Calculated properties

- orthorhombic Fe₂CoNiB₂ in Fmm2, (110) face, film thickness 7.2 Å: PBEsol net magnetization 0.94 Bohr magnetons per atom